Simulation summary

An O atom (neighbours Ga at 1.87 Å (which has 4 O), In at 2.15 Å (5 O), In at 2.19 Å (5 O); 2.86 Å from the defect) at an O vacancy (charge 0; the missing O was bonded to 3 In; nearest metals In at 1.8 Å, In at 2.3 Å, In at 2.3 Å, Ga at 3.6 Å and Zn at 3.6 Å) in underdense amorphous InGaZnO4 of density 5.53 g/cm³ (1 eV broadening, energies calibrated against the measured ZnO peak) was studied in r²SCAN with a full core hole (remark: such values missed their lab check; a learned potential made the glass), where its onset of the O K-edge absorption (where the cross-section reaches 0.25 Mb) equals 531.05 eV, its centroid of the O K-edge absorption (over 528 to 548 eV) equals 538.28 eV, its peak energy of the O K-edge absorption (1st of 3 peaks) equals 532.7 eV, its peak energy of the O K-edge absorption (2nd of 3 peaks) equals 535.2 eV and its peak energy of the O K-edge absorption (3rd of 3 peaks) equals 538.9 eV.

An O atom (neighbours In at 2.12 Å (which has 6 O), Zn at 2.14 Å (5 O), In at 2.16 Å (5 O), Zn at 2.17 Å (5 O)) in amorphous mixed oxide of indium, gallium and zinc in the atomic proportions 1:1:2 (quenched structure 2, no defects, broadening of 1 eV, energy axis shifted so the ZnO peak matches experiment) was studied in r²SCAN with half a core hole (remark: such values missed their lab check; a learned potential made the glass), where its onset of the O K-edge absorption (where the cross-section reaches 0.25 Mb) equals 531.10 eV, its centroid of the O K-edge absorption (over 528 to 548 eV) equals 538.29 eV, its peak energy of the O K-edge absorption (1st of 2 peaks) equals 538.6 eV and its peak energy of the O K-edge absorption (2nd of 2 peaks) equals 545.0 eV.

An O atom (neighbours Ga at 1.83 Å (which has 4 O), Ga at 1.92 Å (4 O), In at 2.12 Å (5 O); 3.94 Å from the defect) at an O vacancy (charge +2; the missing O was bonded to 1 In and 2 Ga; nearest metals Ga at 1.7 Å, Ga at 1.8 Å, In at 2.1 Å, Ga at 3.0 Å and Ga at 3.2 Å) in a-In-Ga-O (cation ratio In:Ga = 1:1) (1 eV broadening, energies calibrated against the measured ZnO peak) was studied in r²SCAN with a full core hole (remark: such values missed their lab check; a learned potential made the glass), where its onset of the O K-edge absorption (where the cross-section reaches 0.25 Mb) equals 532.62 eV, its centroid of the O K-edge absorption (over 528 to 548 eV) equals 538.54 eV, its peak energy of the O K-edge absorption (1st of 3 peaks) equals 535.5 eV, its peak energy of the O K-edge absorption (2nd of 3 peaks) equals 542.8 eV and its peak energy of the O K-edge absorption (3rd of 3 peaks) equals 545.2 eV.

Within LAK with a full core hole on r²SCAN geometries, an O atom (neighbours Ga at 1.84 Å (which has 4 O), Ga at 1.90 Å (4 O), Zn at 2.12 Å (4 O)) in amorphous mixed oxide of indium, gallium and zinc in the atomic proportions 1:3:6 (quenched structure 2, no defects, broadening of 1 eV, energy axis shifted so the ZnO peak matches experiment) (remark: such values missed their lab check; a learned potential made the glass) is found to have an onset of the O K-edge absorption (where the cross-section reaches 0.25 Mb) of 532.48 eV, a centroid of the O K-edge absorption (over 528 to 548 eV) of 538.34 eV and a peak energy of the O K-edge absorption (the only peak) of 534.5 eV.